First-principles data

Crystal  System  Method  Remark  Result
bare (0001) surface of α-Al2O3  F atom (bonded to C, and to Al of the surface) of intact adsorbed CH3F, coverage 0.73 per nm²  PBEsol ΔSCF on r2SCAN+rVV10 geometries  not checked against measurements; less sure, as electrons probably drifted into a level that the hole pulls down  core-level F 1s binding-energy shift (relative to F bonded to C in gaseous CH3F) 1.04 eV
hydroxylated cubic bixbyite In2O3(111) (3.4 bridging OH/nm²)  F atom (bonded to 3 In of the surface) of reacted MoF6 (split into F5MoO (with O from the slab, on In) and F (on In)), coverage 0.56 per nm²  PBEsol ΔSCF on r2SCAN+rVV10 geometries  not checked against measurements; other products may be lower  core-level F 1s binding-energy shift (relative to F bonded to Mo in gaseous MoF6) -4.00 eV
bare β-Ga2O3(010)  F atom (bonded to 2 Ga of the surface; one of 3 alike) of reacted NF3 (split into NO (with O from the slab, with no bond to the surface) and 3 × F (on Ga)), coverage 0.73 per nm²  PBEsol ΔSCF on r2SCAN+rVV10 geometries  not checked against measurements; the surface is metastable, as it has a lower form; other products may be lower  core-level F 1s binding-energy shift (relative to F bonded to N in gaseous NF3) -3.73 eV
bare rutile TiO2(110)  F atom (bonded to 2 Ti of the surface) of reacted MoF6 (split into F4MoO (with O from the slab, on O and Ti) and 2 × F (on Ti)), coverage 0.87 per nm²  HSE06 ΔSCF on r2SCAN+rVV10 geometries  not checked against measurements; other products may be lower  core-level F 1s binding-energy shift (relative to F bonded to Mo in gaseous MoF6) -2.63 eV
bare Cu(100) surface  F atom (bonded to 2 Cu of the surface; F-surface Cu 2.01 Å) of reacted SF6 (split into F3S (with no bond to the surface) and 3 × F (on Cu)), coverage 0.99 per nm²  r2SCAN ΔSCF on r2SCAN+rVV10 geometries  not checked against measurements; other products may be lower  core-level F 1s binding-energy shift (relative to F bonded to S in gaseous SF6, after adding the adsorbate-free surface's work function) -7.26 eV; initial-state part of the F 1s shift (relative to F bonded to S in gaseous SF6, after adding the adsorbate-free surface's work function) -3.08 eV; final-state (screening) part of the F 1s shift (relative to F bonded to S in gaseous SF6, after adding the adsorbate-free surface's work function) -4.18 eV
low-cristobalite SiO2(101) with surface Si–CH3 species at an areal density of 4.9 nm⁻²  F atom (bonded to C of the surface) of reacted ClF3 (split into ClF (with no bond to the surface), CH3F (with CH3 from the slab, with no bond to the surface) and F (on Si)), coverage 0.61 per nm²  PBEsol ΔSCF on r2SCAN+rVV10 geometries  not checked against measurements; other products may be lower  core-level F 1s binding-energy shift (relative to F bonded to Cl in gaseous ClF3, a mean over 3 such atoms) -1.69 eV
OH-terminated m-HfO2(001) (7.6 bridging OH nm⁻²)  F atom (bonded to Hf of the surface) of reacted F2 (split into 2 × F (on Hf)), coverage 0.95 per nm²  PBEsol ΔSCF on r2SCAN+rVV10 geometries  not checked against measurements; other products may be lower  core-level F 1s binding-energy shift (relative to F bonded to F in gaseous F2) -8.21 eV
β-Si3N4(0001) slab terminated by 6.0 NH2 and 6.0 NH per square nanometer of surface  F atom (bonded to C; 2.2 Å above the adsorbate-free surface's top heavy atom; one of 3 alike) of intact adsorbed hexafluoroacetylacetone (enol), coverage 0.67 per nm²  PBEsol ΔSCF on r2SCAN+rVV10 geometries  not checked against measurements; at best metastable, as a reacted form is lower  core-level F 1s binding-energy shift (relative to F bonded to C in gaseous Hhfac, F-C 1.35 Å) -3.16 eV
Si(111), with one Cl on each top Si atom  F atom (bonded to Si of the surface; F-surface Si 1.57 Å; one of 2 alike) of reacted ClF3 (split into Cl (on Si), 2 × F (on Si) and Cl2FSi (with Cl2Si from the slab, with no bond to the surface)), coverage 0.87 per nm²  r2SCAN ΔSCF on r2SCAN+rVV10 geometries  not checked against measurements; other products may be lower  core-level F 1s binding-energy shift (relative to F bonded to Cl in gaseous ClF3, a mean over 3 such atoms) -0.53 eV; initial-state part of the F 1s shift (relative to F bonded to Cl in gaseous ClF3, a mean over 3 such atoms) -0.34 eV; final-state (screening) part of the F 1s shift (relative to F bonded to Cl in gaseous ClF3, a mean over 3 such atoms) -0.19 eV
bare C54-phase TiSi2(001)  F atom (in F4Ta; bonded to Ta; one of 2 alike) of reacted TaF5 (split into F4Ta (on Si and Ti) and F (on Ti)), coverage 0.64 per nm²  PBEsol ΔSCF on r2SCAN+rVV10 geometries  not checked against measurements; the thin slab distorts; the surface is metastable, as it has a lower form; other products may be lower  core-level F 1s binding-energy shift (relative to F bonded to Ta in gaseous TaF5, a mean over 5 such atoms, after adding the adsorbate-free surface's work function) -4.60 eV
Si-terminated bare CoSi2(111) surface (outermost trilayer Si-Co-Si)  F atom (in FS; bonded to S) of reacted SF4 (split into FS (on Co and Si) and 3 × F (on Si)), coverage 0.91 per nm²  r2SCAN ΔSCF on r2SCAN+rVV10 geometries  not checked against measurements; other products may be lower  core-level F 1s binding-energy shift (relative to F bonded to S in gaseous SF4, a mean over 4 such atoms, after adding the adsorbate-free surface's work function) -4.31 eV; initial-state part of the F 1s shift (relative to F bonded to S in gaseous SF4, a mean over 4 such atoms, after adding the adsorbate-free surface's work function) -0.49 eV; final-state (screening) part of the F 1s shift (relative to F bonded to S in gaseous SF4, a mean over 4 such atoms, after adding the adsorbate-free surface's work function) -3.82 eV
bare (110) face of In0.5Ga0.5As  F atom (bonded to As of the surface) of reacted XeF2 (split into Xe (with no bond to the surface), F (on Ga) and F (on As)), coverage 0.69 per nm²  PBEsol ΔSCF on r2SCAN+rVV10 geometries  not checked against measurements; the alloy is an ordered stand-in; other products may be lower  core-level F 1s binding-energy shift (relative to F bonded to Xe in gaseous XeF2) -2.27 eV
α-CaF2  vacancy–sodium complex (V_F–Na_Ca), charge 0, atom: F with 1 Na at 2.28 Å and 3 Ca at 2.30 Å, 2.3 Å from the defect  PBEsol ΔSCF on r2SCAN geometries  such values missed their lab check, which had only other elements  core-level F 1s binding-energy shift (relative to the perfect crystal) -0.37 eV
bare Ge(100), with buckled dimers (p(2×2))  F atom (bonded to Ge of the surface; one of 3 alike) of reacted ClF3 (split into Cl (on Ge) and 3 × F (on Ge)), coverage 0.78 per nm²  HSE06 ΔSCF on r2SCAN+rVV10 geometries  not checked against measurements; other products may be lower  core-level F 1s binding-energy shift (relative to F bonded to Cl in gaseous ClF3, a mean over 3 such atoms) -4.44 eV
bare (100) face of MgO  F atom (bonded to 5 Mg of the surface) of reacted hexafluorobutadiene (split into C4F5 (on Mg and O) and F (on Mg)), coverage 0.71 per nm²  PBEsol ΔSCF on r2SCAN+rVV10 geometries  not checked against measurements; other products may be lower  core-level F 1s binding-energy shift (relative to F bonded to C in gaseous C4F6, F-C 1.31 Å) -4.51 eV
bare Ta(110) surface  F atom (bonded to 3 Ta of the surface; one of 5 alike) of reacted SF6 (split into FS (on Ta) and 5 × F (on Ta)), coverage 0.81 per nm²  RPBE ΔSCF on r2SCAN+rVV10 geometries  not checked against measurements; other products may be lower  core-level F 1s binding-energy shift (relative to F bonded to S in gaseous SF6, after adding the adsorbate-free surface's work function) -4.49 eV